AlAs (F-43m) with a substitutional germanium concentration of 1.4×10²¹ cm⁻³ (6.25% of the aluminum sublattice), periodic array of neutral dopants, at the undoped r2SCAN lattice, no spin-orbit coupling
functional: LAK on r2SCAN geometries
remark: not checked against measurements
mean energy of the minority-spin Ge s level in the conduction band (above the valence band edge): 2.27 eV
bottom of the minority-spin Ge s level in the conduction band (above the valence band edge): 2.01 eV
top of the minority-spin Ge s level in the conduction band (above the valence band edge): 2.39 eV
filling of the minority-spin Ge s level in the conduction band: 2 %
share on Ge of the minority-spin Ge s level in the conduction band: 29 %